NbTa₄W₃ in Pmmm, No. 47
functional: DFT (r2SCAN)
K0: 238 GPa

cubic perovskite barium zirconate
functional: DFT (r2SCAN)
K0: 163 GPa

Ba₅Mg₄Zn₄ in I4/m, No. 87
functional: DFT (r2SCAN)
K0: 23 GPa

MgSr₅Zn₂ in I4/mcm, No. 140
functional: DFT (r2SCAN)
K0: 19 GPa

BaO₆PbSi₂ in Cmcm, No. 63
functional: DFT (r2SCAN)
K0: 68 GPa

GeLaNi₄ in Cmmm, No. 65
functional: DFT (r2SCAN)
K0: 143 GPa

CsO₇P₂Ti in P2₁/c, No. 14
functional: r2SCAN+U
K0: 58 GPa

Au₃Mg₄Pd₂ in C2/m, No. 12
functional: DFT (r2SCAN)
K0: 106 GPa

ordered Ag₂Te₀.₅Se₀.₅ in Amm2, No. 38
functional: DFT (r2SCAN)
K0: 54 GPa

Ga₈Ir₃Tm₃ in Immm, No. 71
functional: DFT (r2SCAN)
K0: 114 GPa

GeLaRuSi₂ in I4mm, No. 107
functional: DFT (r2SCAN)
K0: 115 GPa

Ni₅Sn in C2/m, No. 12
functional: DFT (r2SCAN)
K0: 188 GPa

BaLa₃Te₄ in Cmmm, No. 65
functional: r2SCAN+rVV10
K0: 52 GPa

Al₂Au₄Ca₃ in C2/m, No. 12
functional: DFT (r2SCAN)
K0: 67 GPa

RhW in P4/mmm, No. 123
functional: DFT (r2SCAN)
K0: 318 GPa

AlCaIr₂La in Imm2, No. 44
functional: DFT (r2SCAN)
K0: 101 GPa

Ge₃IrSr in I4mm, No. 107
functional: DFT (r2SCAN)
K0: 95 GPa

BaSrCuAl in R3m
functional: r2SCAN+rVV10
K0: 15 GPa

Ca₂IrNiO₆ in P2₁/c, No. 14
functional: r2SCAN+U
K0: 156 GPa

CuMg6MnO8 in P4/mmm
functional: r2SCAN+U
K0: 170 GPa

Ir₄PtSc₅ in P4/mmm, No. 123
functional: DFT (r2SCAN)
K0: 173 GPa

CaIn(PO4)2 in C2/m
functional: DFT (r2SCAN)
K0: 71 GPa

AuSZr₃ in Cmcm, No. 63
functional: DFT (r2SCAN)
K0: 134 GPa

AgF₆Ir in R3̄, No. 148
functional: DFT (r2SCAN)
K0: 20 GPa

AuCa₂Mg in P4/mmm, No. 123
functional: DFT (r2SCAN)
K0: 34 GPa

Al₅BaCuNi in Imm2, No. 44
functional: DFT (r2SCAN)
K0: 76 GPa

Ag₄La₃O₂P₄ in I4/mmm, No. 139
functional: DFT (r2SCAN)
K0: 82 GPa

N₂STi₂ in P6₃/mmc, No. 194
functional: DFT (r2SCAN)
K0: 182 GPa

Ti6RuAl in C2/m
functional: DFT (r2SCAN)
K0: 129 GPa

BaSr(O2)2 in C2/m
functional: DFT (r2SCAN)
K0: 56 GPa

Ca₂O₈Se₃ in P1̄, No. 2
functional: DFT (r2SCAN)
K0: 40 GPa

C₁₃H₁₄N₂O₄ in P2₁, No. 4
functional: r2SCAN+rVV10
K0: 15 GPa